{"formula": "Sn–O scission by 2 HF(aq) in the Sn(OH)3-OSn(OH)3 cluster representing SnO2", "case": "reactants plus 3 explicit H2O, preformed etchant complex conc. 1 M, incoming group attaches to the metal first", "xc": "PBE0-D3(BJ)/SMD//B3LYP-D4", "remark": "this method missed its lab check; includes the metal's uptake of water; the metal may hold too few waters; forms with a further bridge, which can be much lower, were left out", "complexation free energy at 25 °C (reactant complex minus separated reactants) [kJ mol⁻¹]": -64.6, "first transition-state free energy with respect to infinitely separated reactants (tin–fluorine bond formation and hydrogen transfer, 25 °C) [kJ mol⁻¹]": -54.2, "ΔG(INT1) at 25 °C relative to separated reactants (scissile bond intact, incoming non-water ligand coordinated to the metal) [kJ mol⁻¹]": -111.3, "Gibbs free energy of TS2 (Sn–F bond formation with H transfer) relative to the separated reactants at 25 °C [kJ mol⁻¹]": -72.2, "G(INT2) − G(separated reactants) at 25 °C (bond intact, new non-aqua ligand on the metal) [kJ mol⁻¹]": -136.4, "TS3 free energy vs. free reactants (Sn-O bond rupture, 25 °C) [kJ mol⁻¹]": -72.7}
{"formula": "gaseous Ga(OAc)3", "case": "name: tris(acetato)gallium", "xc": "ωB97X-D3(BJ)", "center–ligand internuclear distance R(Ga–O) [Å]": 2.008, "min ∠O-Ga-O [degrees]": 65, "maximum O-Ga-O angle [degrees]": 158}
{"formula": "bare Cu(111) slab", "case": "F atom (bonded to 3 Cu of the surface; one of 2 alike) of reacted F2 (split into 2 × F (on Cu)), at a coverage of 1.14/nm²", "xc": "RPBE ΔSCF on r²SCAN+rVV10 geometries", "remark": "its lab check passed, but had no case like this; other products may be lower", "F 1s core-level binding energy relative to E_F (calibrated against one experimental peak) [eV]": 683.04}
{"formula": "the gas-phase dissociative ionization e⁻ + B(OMe)3 → B(OMe)2⁺ + OCH3 + 2 e⁻", "xc": "PBE0-D3(BJ)//ωB97X-D3(BJ)", "remark": "not checked against measurements", "minimum energy thermochemically required for the reaction at 0 K [eV]": 11.60}